With r2SCAN, we obtain for an O atom (bonded to 2 In and 1 Ga; 3.35 Å from the defect) at an O vacancy (charge 0; the missing O was bonded to 4 In; nearest metals In at 1.6 Å, In at 1.9 Å, In at 2.0 Å, In at 2.7 Å and In at 3.6 Å) in amorphous In-Ga-Zn-O (In:Ga:Zn = 4:1:1) (remark: such values missed their lab check; a learned potential made the glass) a quadrupole coupling C_Q of ¹⁷O of 5.82 MHz and a field-gradient asymmetry η of 0.13.
With optB86b-vdW, we obtain for a bilayer of H-MoSeTe (Te-Mo-Se from the bottom) on H-MoSeTe (Se-Mo-Te from the bottom) in AbA CbC stacking (stacking notation starts at the bottom, capitals mark anions) (remark: not checked against measurements) an interlayer shear mode of rigid layers of 7.4 cm-1 and an interlayer breathing mode of rigid layers of 23.5 cm-1.
With r2SCAN+rVV10, we obtain for one Ne atom in GeSe₂ with an amorphous structure (site of lowest insertion energy in one supercell, nearest atom of the unperturbed glass 3.45 Å from its center, tightest contact Ne–Se 3.50 Å) (remark: not checked against measurements; a learned potential made the glass) a solution energy (from the free gas, negative if bound) of -0.12 eV and a zero-point correction to the solution energy of 0.01 eV.
With DD-PBE0, we obtain for an O vacancy in amorphous In-Si oxide (In:Si = 14:1) (19 sampled sites that can trap electrons, Fermi level at the conduction band minimum) (remark: a learned potential made the glass; not checked against measurements) a share of sites whose stable charge is +2 of 89 % and a share of sites whose stable charge is 0 of 11 %.
With HSE06-D3(BJ)//r2SCAN+rVV10, we obtain for the reaction N-H* + BF3 → N-BF2* + HF (first ligand exchange) on β-Si3N4(0001) with 6.0 NH2 and 6.0 NH per nm² (1.50 nm² cell) (remark: r2SCAN+rVV10 missed its lab check on barriers; a lower path may exist) an activation barrier (from the adsorbed state) of 1.74 eV, a transition-state energy (relative to the separated reactants) of 0.29 eV and a reverse barrier (from the adsorbed products) of 0.56 eV.
Calculations on an O atom (bonded to 3 In and 1 Zn; 2.73 Å from the defect) at an O vacancy holding one H (charge +1; as H on metal; the missing O was bonded to 1 In and 2 Ga; nearest metals Ga at 1.7 Å, Ga at 2.2 Å, In at 2.3 Å, In at 3.0 Å and Zn at 3.4 Å) in amorphous In-Ga-Zn-O (In:Ga:Zn = 2:1:1) with r2SCAN (remark: such values missed their lab check; a learned potential made the glass) yield a quadrupole coupling C_Q of ¹⁷O of -0.96 MHz and a field-gradient asymmetry η of 0.82.
With transition-state theory with Eckart tunneling on PBE0-D3(BJ)//ωB97X-D3(BJ), we obtain for the gas-phase ligand exchange In(CH3)3 + SiF4 → In(CH3)2F + SiF3CH3 (remark: not checked against measurements) a log10 of the rate constant in cm³ molecule⁻¹ s⁻¹ (100 °C, high-pressure limit) of -23.6, a log10 of the rate constant in cm³ molecule⁻¹ s⁻¹ (200 °C, high-pressure limit) of -21.8, a log10 of the rate constant in cm³ molecule⁻¹ s⁻¹ (300 °C, high-pressure limit) of -20.5 and a log10 of the rate constant in cm³ molecule⁻¹ s⁻¹ (400 °C, high-pressure limit) of -19.6.
Calculations on VAl3 [I4/mmm] (D022 structure, in shear on (001) along [010], other stresses relaxed) with r2SCAN (remark: past the first instability in r2SCAN) yield a lowest phonon frequency (over a small supercell's wavevectors without the translations, negative if imaginary, at 24.5% shear strain) of -2.41 THz.
With r2SCAN, we obtain for a Ga atom (bonded to 4 O; to 5 O without the defect; 2.29 Å from the defect) at an O vacancy (charge 0; the missing O was bonded to 3 Ga; nearest metals Ga at 1.4 Å, Ga at 1.6 Å, Ga at 2.3 Å, Ga at 3.1 Å and Ga at 3.6 Å) in glassy Ga₂O₃ (remark: not checked against measurements; a learned potential made the glass; with the core hole its sign may differ) an initial-state Ga 1s binding-energy shift (relative to its element's mean in the defect-free film) of 0.69 eV and an initial-state Ga 1s binding-energy shift (relative to the same atom without the defect) of 0.61 eV.
With B2GP-PLYP-D3(BJ)//ωB97X-D3(BJ), we obtain for the gas-phase dissociation SbMe2(NHtBu) → SbMe(NHtBu) + CH3 (remark: not checked against measurements) a bond dissociation energy at 0 K of 2.37 eV.
Calculations on interstitial Zn in amorphous Ru₅₀Zr₅₀ (starting positions at the largest voids, after relaxation, mean over sites) with r2SCAN (remark: a learned potential made the glass) yield a Bader charge of Zn (at the easiest hop's saddle) of -0.50 e, a Bader volume of Zn (at the easiest hop's saddle) of 16.5 Å³, a magnetic moment of Zn (at the easiest hop's saddle) of 0 μB and a distance from Zn to its nearest atom (at the easiest hop's saddle) of 2.47 Å.
Calculations on the fragmentation of surface-bound SiH₃CH₃ into surface-bound CH₃ and SiH₃ on silicon-terminated TaSi₂(101̄2) with 11.8 predeposited silicon atoms per square nanometer (1.53 nm² surface supercell) with rev-vdW-DF2 (remark: not checked against measurements) yield a reaction energy (each species adsorbed separately) of -1.11 eV.
Calculations on monolayer GeTe in the SnS structure (initialized with a polar distortion and relaxed) with PBEsol with spin-orbit coupling (remark: not checked against measurements) yield a computed band gap of 0.6 eV.
Calculations on In on Hf's site near the interface of amorphous HfO2 on amorphous InGaZn4O7 (0.6 Å into the amorphous HfO2 from interface 2, at a site bonded to 7 O, Fermi level at the VBM of amorphous InGaZn4O7, against tetragonal In and hcp Hf) with r2SCAN (remark: one site in one model; not converged with the cell's size; not checked against measurements) yield a formation energy (charge +1) of 6.85 eV, a formation energy (charge 0) of 7.68 eV and a formation energy (charge -1) of 7.95 eV.
Calculations on CH3CH2OH adsorbed on Ru(0001) precovered with 5.9 Cl per nm² (1.02 nm² cell) with RPBE//rev-vdW-DF2 (remark: the same calculation in rev-vdW-DF2 missed its lab check on clean surfaces) yield an adsorption energy (negative if bound) of -0.18 eV and a change in adsorption energy from the clean surface (positive if weaker) of -0.16 eV.
Calculations on an ordered alloy with Se on 1 of 16 Si sites in Si [Fd-3m] (neutral Si15Se cell of symmetry R3m, in tension along [111], other stresses relaxed) with r2SCAN (remark: the cell distorts with no load, and only one orientation of that was followed; a metastable form, as the cell has a lower one with no load) yield a shortest Si-Si distance (among the unstrained crystal's neighbours, at the highest stress) of 2.31 Å, a longest Si-Si distance (among the unstrained crystal's neighbours, at the highest stress) of 2.79 Å, a shortest Si-Se distance (among the unstrained crystal's neighbours, at the highest stress) of 2.47 Å and a longest Si-Se distance (among the unstrained crystal's neighbours, at the highest stress) of 2.47 Å.
With PBEsol, we obtain for Ru substituting for Ti at the (113) twin boundary in C54 TiSi2 (one solute atom per 0.72 nm², with a the shortest axis and c the longest) (remark: not checked against measurements; the fracture surfaces are metastable) a Rice-Wang change in the work of separation per solute atom (negative if embrittling) (solute at its most stable site on either fracture surface) of 0.19 eV.
Calculations on S on N's site next to a vacancy of N in wurtzite AlN [P63mc] (charge -1, spin 1/2, about C1 symmetry, nucleus: Al with 4 N at 1.86 to 1.90 Å, 6.07 Å from the atom with the most spin) with PBEsol on HSE06 geometries (remark: the isotropic part lacks core polarization) yield an isotropic ²⁷Al hyperfine coupling a of 26.7 MHz and an axial ²⁷Al hyperfine coupling b (A∥ = a + 2b) of 1.66 MHz.
With G0W0@ωB97X-D3(BJ)//ωB97X-D3(BJ), we obtain for gaseous Ni(EtCp)H (name: (ethylcyclopentadienyl)hydridonickel) (remark: not checked against measurements) a binding energy of occupied level 1 (counted from the highest, with levels of like energy grouped) of 8.1 eV, a binding energy of occupied level 2 (counted from the highest, with levels of like energy grouped) of 8.5 eV, a binding energy of occupied level 3 (counted from the highest, with levels of like energy grouped) of 8.9 eV, a binding energy of occupied level 4 (counted from the highest, with levels of like energy grouped) of 9.3 eV, a binding energy of occupied level 5 (counted from the highest, with levels of like energy grouped) of 9.6 eV and a binding energy of occupied level 6 (counted from the highest, with levels of like energy grouped) of 9.8 eV.
With HSE06//r2SCAN+rVV10, we obtain for the reaction Cl(surface) + HF(g) → F(surface) + HCl(g) on (2×1)-reconstructed Ge(100) with one Cl on every dimer atom after Cl→F exchange of 4.7 per nm² (surface unit cell of 1.28 nm²) (remark: r2SCAN+rVV10 missed its lab check on metals) a mean reaction energy (from zero up to this coverage) of 0.33 eV and a mean reaction energy (from 3.1 per nm² up to this coverage) of 0.34 eV.
With RPBE on r2SCAN geometries, we obtain for niobium diffusing by the vacancy mechanism in Hf [P6₃/mmc, hexagonal] (occupying the Hf lattice site, associated with a missing Hf atom) (remark: the same calculation in r2SCAN missed its lab check on differences between solutes) an activation energy of diffusion with equilibrium vacancies of 2.91 eV and an activation energy of diffusion at a fixed vacancy concentration of 0.67 eV.
With HSE06-D3(BJ)//r2SCAN+rVV10, we obtain for the reaction O-AlMe2* + tBuOH → O-AlMe(OtBu)* + CH4 (co-reactant's ligand exchange; following O-H* + AlMe3 → O-AlMe2* + CH4; the grafted Al is bonded to one O and one OH of the surface) on α-cristobalite SiO₂(101) with a single-silanol density of 4.9 nm⁻² (1.63 nm² surface cell) (remark: not checked against measurements) an adsorption energy before reaction (negative if bound) of -1.15 eV, a reaction energy (from the separated reactants to the separated products) of -1.13 eV, a reaction energy (from the separated reactants to the separated products, at the best site found) of -1.92 eV, a reaction energy (from the separated reactants to the adsorbed products, before desorption) of -1.42 eV and a desorption energy of the gaseous product of 0.29 eV.
With ωB97M-V/SMD//B3LYP-D4, we obtain for the second transition state in the aqueous cleavage of the Si-O bond of Si(OSiH3)F2-OSiH3 (a cluster model of SiO2) by acid hydrolysis with H3O⁺ (6 further explicit waters, etchant at 1 mol/L, associative path; at this point: H transfer) a Si-O Wiberg bond order (bond to the leaving group) of 0.71, an intrinsic atomic orbital charge on the central Si of 1.95 e and an intrinsic atomic orbital charge on the leaving O of -1.01 e.
With r2SCAN with HSE06 band edges, we obtain for Fe on Al's site in InAl3P4 [P-43m] (an ordered alloy, in the growth that favours it most, with chemical potentials relative to the elements of -0.14 eV for Fe and -0.74 eV for Al) (remark: the defect may not keep this charge in a larger cell; not checked against measurements) a formation energy with Fermi level at valence band top (charge +2) of 1.60 eV.